Computed values

Compound, Symmetry, Case, Theory, Remark, Result
gaseous Ge(OEt), -, name: ethoxogermanium, G0W0@ωB97X-D3(BJ)//ωB97X-D3(BJ), not checked against measurements, "binding energy of occupied level 1, counted from the highest, with levels of like energy grouped 6.9 eV; binding energy of occupied level 2, counted from the highest, with levels of like energy grouped 10.6 eV; binding energy of occupied level 3, counted from the highest, with levels of like energy grouped 10.8 eV; binding energy of occupied level 4, counted from the highest, with levels of like energy grouped 10.9 eV; binding energy of occupied level 5, counted from the highest, with levels of like energy grouped 12.5 eV; binding energy of occupied level 6, counted from the highest, with levels of like energy grouped 12.9 eV"
tantalum-doped P6₃mc ZnO with 1.39% substitution on the zinc sublattice (5.9×10²⁰ dopant atoms/cm³), -, "without spin-orbit coupling, r2SCAN cell size and shape kept as before doping, periodically spaced neutral dopants, local point group 3m", TASK on r2SCAN geometries, "not checked against measurements; another form is close in energy, and other methods may prefer it", "Ē_d − EV of the lowest Ta d level in the CB 4.31 eV; bottom edge of the lowest conduction-band Ta d level, measured from the VBM 4.09 eV; maximum energy of the lowest Ta d-derived band within the conduction band above E_VBM 4.85 eV; occupancy of the lowest Ta d level in the conduction band 0.0 %; Ta character of the lowest Ta d-derived conduction-band level 46 %"
bare NiAl(110), -, "ordered monolayer of the carboxylic acid C5H10O2 (R-COOH → RCOO* + ½ H2, R = butyl), 3.46 molecules per nm², 2 per cell", rev-vdW-DF2, this kind of calculation missed its lab check, "film thickness from the topmost atom of the uncoated substrate to the topmost atom of the monolayer, ignoring hydrogen 5.3 angstrom"
4H-CSi, -, "C vacancy next to a P-on-Si substitution, C(k) and Si(k) sites, spin moment 1 μB in the +2 charge state and 0 μB in the +1 charge state, with the +1 state in a metastable geometry", DD-r2SCAN, such values missed their lab check, emission FWHM at 0 K for electron capture in charge state +2 0.38 eV; emission bandwidth at 0 K for hole capture by a center of charge +1 0.40 eV
cubic O3Y2, -, "Sn-on-Y substitution, charge -2, spin 1/2, on the Y site with 6 O at a mean 2.28 Å, about C3 symmetry, nucleus: O with 4 Y at 2.25 to 2.29 Å, 3.83 Å from the atom with the most spin, mean of 3 alike", r2SCAN on HSE06 geometries, this charge is never the stable one; in a test radical the isotropic part was over 25% off the all-electron value, ¹⁷O hyperfine coupling (Axx + Ayy + Azz)/3 -12.7 MHz; ¹⁷O anisotropic HFCC A_aniso (A∥ = A_iso + 2A_aniso) -3.04 MHz
non-crystalline Ga-Zn oxide of metal composition Ga:Zn = 1:5, -, "O atom (neighbours Ga at 1.92 Å (which has 3 O), Zn at 1.92 Å (4 O), Zn at 2.11 Å (4 O), Zn at 2.16 Å (5 O); 2.72 Å from the defect) at an O vacancy holding one H (charge -1; as H on metal; the missing O was bonded to 1 Ga and 2 Zn; nearest metals Ga at 1.5 Å, Zn at 1.5 Å, Zn at 1.9 Å, Zn at 3.1 Å and Zn at 3.2 Å)", r²SCAN, "not checked against measurements; a learned potential made the glass; it may ionize in a larger cell; metals trap two of the electrons, and in HSE06 such forms are almost never as stable as charge +1; without the cell's charged background, about 0.2 eV higher per unit of positive charge; with the core hole its sign may differ", "O 1s BE shift (initial state only) vs. mean O BE of the defect-free film -0.18 eV; ΔEB(O 1s, initial state) with respect to the same site in the defect-free cell -0.40 eV"
"OH adsorbed on TiN(111), with a full layer of F in the places of the next N", -, "coverage 1.08 per nm², intact", r2SCAN+rVV10, "an idealized termination; at best metastable, as a reacted form is lower in r2SCAN+rVV10; a bond of the surface opens", minimum O-Ti distance between adsorbate O and surface Ti 2.11 angstrom; maximum change in O–H bond length upon adsorption -0.008 angstrom
bulk crystalline LaCl3, P63/m, etch reaction LaCl3(s) + iPrOH(g) → LaCl2(OiPr)(g) + HCl(g), ωB97M-V//r2SCAN+rVV10, only r2SCAN+rVV10 has a lab check's verdict, overall ΔE per removed atom 4.19 eV
wurtzite AlN, P63mc, "Ir on Al's site, charge +1, spin 1/2, about C1 symmetry, nucleus: N with 3 Al at 1.89 to 1.92 Å and 1 Ir at 1.98 Å, 1.98 Å from the atom with the most spin", HSE06, -, ¹⁴N HFC principal value Aii (lowest in magnitude) -1.91 MHz; ¹⁴N A-tensor eigenvalue of intermediate magnitude -4.32 MHz; largest-magnitude principal component of the nitrogen-14 hyperfine interaction 10.6 MHz; core spin-polarisation contribution to the ¹⁴N Fermi contact term -3.43 MHz
the aqueous cleavage of the Al-N bond of AlCl2(H2O)-NHAl(OH)2(H2O) (a cluster model of AlN) by acid hydrolysis with H3O⁺, -, "3 further explicit waters, etchant at 1 mol/L, hydrolysis", PBE0-D3(BJ)/SMD//B3LYP-D4, "this method missed its lab check; includes the metal's uptake of water; the metal may hold too few waters; forms with a further bridge, which can be much lower, were left out", "Gibbs free energy of association of the separated reactants into the reactant complex at 25 °C -17.5 kJ/mol; ΔG‡ (Al–N cleavage, 25 °C, vs. separated reactants) 37.8 kJ/mol; G(product complex) − G(separated reactants) at 25 °C -75.4 kJ/mol"
bare Ir(111), -, "ordered monolayer of the sulfonic acid C18H38O3S (R-SO3H → RSO3* + ½ H2, R = octadecyl)", r2SCAN+rVV10 on rev-vdW-DF2 geometries, this kind of calculation missed its lab check, "grafting density σ with minimum energy per molecule (σ = 3.93, 4.49 or 5.24) 4.49 molecules/nm²"
pristine CoSi2(111) terminated by a complete Si–Co–Si triple layer, -, "Si atom (bonded to 4 I, and to Si of the surface) of intact adsorbed SiI4, areal coverage of 0.91 per square nanometer", r2SCAN+rVV10, "at best metastable, as a reacted form is lower", distance from Si to its nearest bonded I neighbour 2.52 angstrom; Si-I bond length (max) 2.81 angstrom; Si–Si_surf bond length 2.43 angstrom; vertical distance above the highest heavy atom of the adsorbate-free surface 2.4 angstrom
tetragonal (P42/nmc) Hf0.5Zr0.5O2 with Sc on 6.25% of the cation sites and H on 3.12% of the anion sites, -, "stress-free, one quasi-random Hf15Zr15Sc2O62H2 cell", LDA, not checked against measurements, tr(ε∞)/3 5.44
tetragonal rutile O2Sn, -, "Sn vacancy, μ_tot(q = -3) = 1 μB, μ_tot(q = -4) = 0 μB", HSE06, an unsure charge correction, mass-weighted atomic displacement between the relaxed -3 and -4 charge states 3.03 amu^½ Å; largest shift in atomic position between the relaxed -3 and -4 charge states 0.22 angstrom
an N vacancy near the interface of Si2N2O on Si(001), -, "0.2 Å into the Si from interface 1, at a site bonded to 3 Si", HSE06, one site in one model; this method missed its lab check, thermodynamic transition level ε(0/-1) relative to the Si valence band maximum 0.76 eV; distance of the (0/-1) trap level below EC of Si 0.37 eV; thermodynamic transition level ε(0/-1) relative to the valence band maximum of amorphous Si2N2O 2.26 eV; (0/-1) charge transition level below the CBM of amorphous Si2N2O 2.75 eV
N2OSi2, -, "N primary knock-on atom (PKA), sinoite structure, axes c < b < a, PKA bonded to 3 Si, 200-atom supercell, 0 K, recoil about 3° off [010] and 26° from the nearest bond direction, impact parameter 0.6 Å to the N atom 2.8 Å ahead, single trajectory at 27.1 eV PKA energy", PBEsol on r2SCAN geometries, not checked against measurements, trajectory maximum of E_pot − E_pot(perfect crystal) 19.14 eV